Q: What does r²SCAN give for the (001) surface of Mo (Im-3m) (7.9 Å film) (remark: doubtful: it includes the strain energy of another functional's geometry)?
A: The specific surface energy is 3.58 J/m².
Experimentally, Mo (bcc, Im-3m) has a mean surface energy of 2.2 J/m².

Q: What does PET-OMat-S (machine-learned potential) give for the (001) surface of HfZrN2 (I41/amd) (9.1 Å film)?
A: The specific surface energy is 1.15 J/m².

Q: What does PET-OMAD-S (machine-learned potential) give for a (100) slab of PtPdSi (#119) (8.0-Å-thick slab) (remark: doubtful)?
A: The specific surface energy is 1.54 J/m².

Q: What does PET-OMat-S (machine-learned potential) give for the (110) surface of TiTaSi4 (F222) (8.3 Å film)?
A: The specific surface energy is 2.33 J/m².

Task: estimate the PET-OMAD-S (machine-learned potential) result for a (11-20) slab of VNbN2 (#156) (6.2-Å-thick slab).
Answer: specific surface energy 1.47 J/m²

Q: What does SCAN give for a (001) slab of naquite (FeSi) (11.0-Å-thick slab) (remark: doubtful: it includes the strain energy of another functional's geometry)?
A: The specific surface energy is 2.86 J/m².

Task: estimate the r²SCAN result for a (110) slab of TiRuO4 (#109) (6.9-Å-thick slab) (remark: doubtful: it includes the strain energy of another functional's geometry).
Answer: specific surface energy 1.52 J/m²

Task: estimate the PBE result for the (110) surface of ZrSi2 (Cmcm) (14.3 Å film) (remark: doubtful: it includes the strain energy of another functional's geometry).
Answer: specific surface energy 1.79 J/m²

Q: What does SevenNet-l3i5 (machine-learned potential) give for a (100) slab of IrCo2 (#71) (5.1-Å-thick slab)?
A: The specific surface energy is 3.06 J/m².

Task: estimate the PBEsol result for a (100) slab of HfNi2GaAs (#107) (3.8-Å-thick slab) (remark: doubtful: it includes the strain energy of another functional's geometry).
Answer: specific surface energy 1.52 J/m²

Q: What does EAM (force field) give for the (110) surface of Fe3PtPd2 (P4/mmm) (3.8 Å film)?
A: The specific surface energy is 2.06 J/m².

Task: estimate the PBE result for a (010) slab of arsenopyrite FeAsS (5.6-Å-thick slab) (remark: doubtful: it includes the strain energy of another functional's geometry).
Answer: specific surface energy 1.14 J/m²

Task: estimate the vdW-DF2 result for a (010) slab of TiVO4 (#65) (9.9-Å-thick slab) (remark: doubtful: it includes the strain energy of another functional's geometry).
Answer: specific surface energy 0.57 J/m²

Q: What does r²SCAN give for a (11-20) slab of PtSTe (#156) (3.8-Å-thick slab) (remark: doubtful: it includes the strain energy of another functional's geometry)?
A: The specific surface energy is 0.43 J/m².

Q: What does LDA give for the (110) surface of Co2GaAl (P4/mmm) (6.0 Å film) (remark: doubtful: it includes the strain energy of another functional's geometry)?
A: The specific surface energy is 2.39 J/m².

Task: estimate the PBE result for a (010) slab of HfZrTiN3 (#44) (8.9-Å-thick slab) (remark: doubtful: it includes the strain energy of another functional's geometry).
Answer: specific surface energy 1.42 J/m²

Task: estimate the PET-MAD-S 1.6 (machine-learned potential) result for a (010) slab of ZrTiSi2 (#11) (3.7-Å-thick slab).
Answer: specific surface energy 1.89 J/m²

Task: estimate the PBEsol result for a (0001) slab of Ti3S4 (#176) (5.0-Å-thick slab).
Answer: specific surface energy 1.14 J/m²

Q: What does PET-MAD-S 1.6 (machine-learned potential) give for a (100) slab of TiAl2 (#65) (9.8-Å-thick slab)?
A: The specific surface energy is 1.89 J/m².

Task: estimate the LDA result for a (010) slab of Ta2AsP (#44) (10.2-Å-thick slab) (remark: doubtful: it includes the strain energy of another functional's geometry).
Answer: specific surface energy 2.98 J/m²

Q: What does WC give for a (11-20) slab of Zn5SeTe4 (#160) (8.5-Å-thick slab) (remark: doubtful: it includes the strain energy of another functional's geometry)?
A: The specific surface energy is 0.34 J/m².

Task: estimate the MACE-MPA-0 (machine-learned potential) result for a (001) slab of TiNbO4 (#14) (5.1-Å-thick slab).
Answer: specific surface energy 0.72 J/m²

Task: estimate the PBE result for a (0001) slab of Mn3Sn (#194) (8.5-Å-thick slab) (remark: doubtful: it includes the strain energy of another functional's geometry).
Answer: specific surface energy 1.49 J/m²

Q: What does PBE give for a (11-20) slab of CsCrS2 (#166) (7.3-Å-thick slab) (remark: doubtful: it includes the strain energy of another functional's geometry)?
A: The specific surface energy is 0.25 J/m².